Calculated properties

Formula & System & Functional & Remark & Result \\
\hline
O-covered TiN(111) (1 ML O in the sites the next N layer would occupy), 1/3 of the O carrying H & reaction O-H* + HfCl4 → O-HfCl3* + HCl at a full inhibitor layer of trimethoxy(propyl)silane (bound by Si(nPr)(OMe)3 + H* → SiC5H13O2* + CH4O; 1.8 per nm²), 1.62 nm² cell, gas at 10 Pa & transition-state theory on r2SCAN+rVV10 & not checked against measurements; an unconfirmed saddle; other bonds change too; with estimated vibrations & log10 of the reverse rate constant in s⁻¹ (250 °C) 7.7 \\
hydroxylated monoclinic ZrO2(-111), with 4.5 bridging OH per nm² & reaction [C4H10O3P]H* + Hf(NMe2)4 → [C4H10O3P]Hf(NMe2)3* + HNMe2 (Hf(NMe2)4 = tetrakis(dimethylamido)hafnium) at a full inhibitor layer of butylphosphonic acid (bound by BuPO3H2 + OH* → PC4H10O3* + H2O; 4.5 per nm²), 1.33 nm² cell, gas at 10 Pa & transition-state theory on optB88-vdW//r2SCAN+rVV10 & not checked against measurements; a product has no bond to the surface, and might desorb; an unconfirmed saddle; other bonds change too; the reference layer relaxed to a lower form; with estimated vibrations & log10 of the reverse rate constant in s⁻¹ (250 °C) 0.8 \\
bare Mo(110) surface & reaction AcOH → C2H3O* + O* + H* (in which further bonds part too; AcOH = acetic acid), 1.12 nm² cell, gas at 10 Pa & transition-state theory on rev-vdW-DF2//r2SCAN+rVV10 & this method missed its lab check on sticking probabilities; other bonds change too & log10 of the reverse rate constant in s⁻¹ (250 °C) -14.6 \\
amorphous HfO$_{2}$ with 6.7 OH/nm² & reaction [C4H9O3P]H* + Hf(NEtMe)4 → [C4H9O3P]Hf(NEtMe)3* + HNEtMe (Hf(NEtMe)4 = tetrakis(ethylmethylamido)hafnium) at a full inhibitor layer of butylphosphonic acid (bound by BuPO3H2 + OH* → PC4H10O3* + H2O; 3.3 per nm²), less one molecule per cell,, 1.19 nm² cell, gas at 10 Pa & transition-state theory on HSE06-D3(BJ)//r2SCAN+rVV10 & not checked against measurements; an unconfirmed saddle; one patch of a glass that a learned potential made; other bonds change too; with estimated vibrations & log10 of the reverse rate constant in s⁻¹ (250 °C) 9.2 \\
amorphous SiO$_{2}$ with 4.1 OH/nm² & reaction O-H* + Hf(MeCp)2Me(OMe) → O-Hf(MeCp)2(OMe)* + CH4 (Hf(MeCp)2Me(OMe) = methoxo(methyl)bis(methylcyclopentadienyl)hafnium) at a full inhibitor layer of acetic acid (bound by AcOH + OH* → C2H3O2* + H2O; 3.4 per nm²), 1.45 nm² cell, gas at 10 Pa & transition-state theory on r2SCAN+rVV10 & not checked against measurements; a spectator ligand has slipped on or left its metal; one patch of a glass that a learned potential made; the slab has a lower form; with estimated vibrations & log10 of the reverse rate constant in s⁻¹ (250 °C) -4.3 \\
bare Co(0001) surface & reaction MoO2Cl2 → MoOCl2* + O* at a full inhibitor layer of acetylacetone (enol) (bound by Hacac → C5H7O2* + ½ H2; 2.7 per nm²), 1.47 nm² cell, gas at 10 Pa & transition-state theory on optB88-vdW//r2SCAN+rVV10 & not checked against measurements; from a constrained structure, not a true saddle; the inhibitors move aside, over an unknown barrier; the top may be a constrained point on the way into the layer; with estimated vibrations & log10 of the reverse rate constant in s⁻¹ (400 °C) 4.5 \\
amorphous Ta$_{2}$O$_{5}$ with 4.7 OH/nm² & reaction O-H* + Ru(C6H6)(chd) → O-Ru(C6H6)(chd·H)* (Ru(C6H6)(chd) = (benzene)(1,3-cyclohexadiene)ruthenium), 1.27 nm² cell, gas at 10 Pa & transition-state theory on ωB97M-V//r2SCAN+rVV10 & r2SCAN+rVV10 missed its lab check on sticking probabilities; a lower path may exist; one patch of a glass that a learned potential made; the path runs on past a lower product; the slab has a lower form & log10 of the reverse rate constant in s⁻¹ (250 °C) 12.0 \\
bare C54-TiSi2(001) & reaction Ru(tmm)(CO)3 → Ru(tmm)(CO)2* + CO* (Ru(tmm)(CO)3 = tricarbonyl(trimethylenemethane)ruthenium) at a full inhibitor layer of (dimethylamino)trimethylsilane (bound by SiMe3(NMe2) → SiC3H9* + C2H6N*; 1.3 per nm²), 1.57 nm² cell, gas at 10 Pa & transition-state theory on optB88-vdW//r2SCAN+rVV10 & not checked against measurements; from a constrained structure, not a true saddle; the inhibitors move aside, over an unknown barrier; the slab has a lower form; with estimated vibrations & log10 of the reverse rate constant in s⁻¹ (250 °C) 11.4; log10 of the forward rate per site in s⁻¹, ignoring the reverse reaction (250 °C) 4.2 \\
bare Cu(111) surface & reaction HfCp(NMe2)3 → C11H22HfN3* + H* (by C-H scission; HfCp(NMe2)3 = (cyclopentadienyl)tris(dimethylamido)hafnium) at a full inhibitor layer of 3-hexyne (bound by hexyne → C6H9* + ½ H2; 2.7 per nm²), 1.48 nm² cell, gas at 10 Pa & transition-state theory on r2SCAN+rVV10 & not checked against measurements; a product has no bond to the surface, and might desorb; an unconfirmed saddle; the inhibitors move aside, over an unknown barrier; with estimated vibrations & log10 of the reverse rate constant in s⁻¹ (250 °C) 10.2 \\
bare W(110) surface & reaction SiH(NMe2)3 → Si(NMe2)3* + H* (SiH(NMe2)3 = tris(dimethylamino)silane) at a full inhibitor layer of (dimethylamino)trimethylsilane (bound by SiMe3(NMe2) → SiC5H14N* + ½ H2; 2.0 per nm²), less one molecule per cell,, 1.48 nm² cell, gas at 10 Pa & transition-state theory on rev-vdW-DF2//r2SCAN+rVV10 & not checked against measurements; from a constrained structure, not a true saddle; with estimated vibrations & log10 of the reverse rate constant in s⁻¹ (250 °C) 8.5; log10 of the reaction probability per collision (250 °C) 0.0 \\
amorphous Al2O3 with 7.2 OH per nm² & reaction O-H* + InMe3 → O-InMe2* + CH4 (InMe3 = trimethylindium), 1.11 nm² cell, gas at 10 Pa & transition-state theory on optB88-vdW//r2SCAN+rVV10 & r2SCAN+rVV10 missed its lab check on sticking probabilities; one patch of a glass that a learned potential made; the slab has a lower form; with estimated vibrations & log10 of the reverse rate constant in s⁻¹ (250 °C) -3.2; log10 of the reaction probability per collision (250 °C) 0.0 \\
model native oxide of W: a-WO$_{3}$, 4.1 OH nm⁻² & reaction RuO4 → RuO4 (which only trades O with the surface, and is left with no bond to it), 1.46 nm² cell, gas at 10 Pa & transition-state theory on rev-vdW-DF2//r2SCAN+rVV10 & this method missed its lab check on sticking probabilities; a product has no bond to the surface, and might desorb; one patch of a glass that a learned potential made; the saddle covers only part of the step; the saddle may be that of another motion & log10 of the reverse rate constant in s⁻¹ (250 °C) 2.1 \\
bare Ru(0001) surface & reaction [C4H10O3P]* + HfI4 → I* + [C4H10O3P]HfI3* at a full inhibitor layer of butylphosphonic acid (bound by BuPO3H2 → PC4H10O3* + ½ H2; 5.7 per nm²), less one molecule per cell,, 1.57 nm² cell, gas at 10 Pa & transition-state theory on optB88-vdW//r2SCAN+rVV10 & not checked against measurements; a chelated product may be lower; from a constrained structure, not a true saddle; includes a rearrangement of the surface; the reference layer relaxed to a lower form; the top may be a constrained point on the way into the layer; with estimated vibrations & log10 of the reverse rate constant in s⁻¹ (250 °C) -10.9 \\
Co native oxide surface model: wurtzite CoO(0001), 5.7 OH/nm², all bridging & reaction MoOF4 → MoOF3* + F*, 1.40 nm² cell, gas at 10 Pa & transition-state theory on rev-vdW-DF2//r2SCAN+rVV10 & this method missed its lab check on sticking probabilities; a higher saddle may lie on the way; other bonds change too; this method nearly closes the oxide's gap & log10 of the reverse rate constant in s⁻¹ (250 °C) 7.6 \\
amorphous Si$_{3}$N$_{4}$ surface with 4.3 NH$_{2}$ nm⁻² and 4.3 NH nm⁻² & reaction N-H* + TaCl5 → N-TaCl4* + HCl, 1.16 nm² cell, gas at 10 Pa & transition-state theory on r2SCAN+rVV10 & this method missed its lab check on sticking probabilities; its edge-sharing tetrahedra may be unusually reactive; one patch of a glass that a learned potential made; the adsorbed by-product has given its proton to another atom; the slab has a lower form & log10 of the reverse rate constant in s⁻¹ (250 °C) 8.8 \\
OH-covered Cu$_{2}$O(100) (5.6 bridging OH per nm²), a model for native Cu oxide & reaction [C6H6N]* + HfCl4 → Cl* + [C6H6N]HfCl3 at a full inhibitor layer of aniline (bound by aniline + OH* → C6H6N* + H2O; 4.2 per nm²), 1.43 nm² cell, gas at 10 Pa & transition-state theory on rev-vdW-DF2//r2SCAN+rVV10 & not checked against measurements; from a constrained structure, not a true saddle; in the adsorbed product the ligand only bridges to the surface; with estimated vibrations & log10 of the reverse rate constant in s⁻¹ (250 °C) 7.7 \\